First-principles data

| formula | space group | case | functional | result |
|---|---|---|---|---|
| CFC-13 | Cmc2₁ | at a pressure of 2 GPa | rVV10 | frequency of the lowest Γ-point optical mode (negative values denote imaginary frequencies) 48.34 1/cm |
| MgSSe₄Zn₄ | I4̄m2 | +2% axial strain along [001] at fixed cross-section | PBEsol | frequency of the lowest Γ-point optical mode (negative values denote imaginary frequencies) 46.86 1/cm |
| AuIn₃Ti₄ | P4/mmm | - | PBEsol | frequency of the lowest Γ-point optical mode (negative values denote imaginary frequencies) 57.29 1/cm; ab-plane electron-phonon resistivity at 300 K 21.73 micro-ohm cm; phonon-induced electrical resistivity in the c direction at 300 K 54.17 micro-ohm cm; electronic mean free path ℓ at 300 K 5.660 nm |
| scheelite-type LuVO4 | I41/a | at 10 GPa | r²SCAN | frequency of the lowest Γ-point optical mode (negative values denote imaginary frequencies) 122.9 1/cm |
| Ge₁₁Sn₅ | P3m1 | - | PBEsol | frequency of the lowest Γ-point optical mode (negative values denote imaginary frequencies) 22.40 1/cm |
| La2AlGaO6 | R-3 | - | HSE06 | frequency of the lowest Γ-point optical mode (negative values denote imaginary frequencies) 33.86 1/cm |
| Hf₃S₈Sr₂ | C2/m | at a pressure of 2 GPa | r²SCAN | frequency of the lowest Γ-point optical mode (negative values denote imaginary frequencies) 61.20 1/cm; mean high-frequency relative permittivity 5.790; n_avg (long-wavelength limit, mean over directions) 2.406 |
| Ge₂Ru₃Ta | P4/mmm | +1.6% [001] uniaxial strain | PBEsol | frequency of the lowest Γ-point optical mode (negative values denote imaginary frequencies) 81.52 1/cm |